When AgBaCrO<sub>6</sub>Te in #216 is calculated with HSE06, the calculated bandgap is 2.13 eV.
When SiF2 in Cmcm is calculated with r2SCAN with independent particles and HSE06's gap, the independent-particle electronic dielectric constant is 2.62, the theoretical maximum solar cell efficiency for a film 500 nm thick is 3.9 % and the absorption coefficient at 589 nm is 0.00 per μm.
We ran r2SCAN on Be2Al2CSeS2 in P-4m2 and found that its heat of formation is -0.87 eV atom⁻¹.
When Mo<sub>2</sub>TcU<sub>8</sub>V in #44 is calculated with r2SCAN+rVV10, the total magnetic moment per atom is 0.00 μ_B/atom.
When GeLi<sub>2</sub>Se<sub>3</sub> in #59 is calculated with r2SCAN, the heat of formation is -0.83 eV atom⁻¹.
When tetragonal diarsenic pentoxide is calculated with HSE06, the calculated bandgap is 3.66 eV.
When thortveitite-type YDS is calculated with HSE06, the calculated direct gap E<sub>g</sub>^dir is 6.62 eV, the volumetric mass density is 4.01 g cm⁻³ and the decomposition energy (negative if stable) is -21 meV/atom. When Y2Si2O7 (C2/m) is measured, the density is 4.05 g/cm³ (keiviite, monoclinic, thortveitite group).
We ran HSE06+D3 on CuGaP<sub>4</sub>Si<sub>2</sub> in #121 and found that its calculated bandgap is 1.18 eV.
We ran r2SCAN on C<sub>4</sub>TaW<sub>3</sub> in #187 and found that its square root of the Fermi-surface average of v_F² is 4.80 10⁵ m/s, its Drude plasma frequency for E ∥ a is 4.40 eV, its b-axis plasma frequency is 4.40 eV and its plasma frequency along the c axis is 3.90 eV.
We ran r2SCAN on AlO(OH) in Pmn21 and found that its heat of formation is -2.47 eV atom⁻¹. When AlO(OH) (boehmite, Cmcm) is measured, the formation enthalpy is -990.4 kJ/mol (298.15 K).
When FeTeZr in #216 is calculated with r2SCAN+rVV10, the volumetric mass density is 8.29 g cm⁻³, the decomposition energy (negative if stable) is 246 meV/atom and the cohesive energy (E<sub>coh</sub>) is 4.94 eV atom⁻¹.
We ran G₀W₀@r2SCAN (with r2SCAN's spin-orbit coupling added) on GeNb9O9Cl20F in P1 and found that its calculated G0W0+SOC direct band gap is 1.89 eV and its calculated G0W0+SOC direct–fundamental gap difference is 0.00 eV.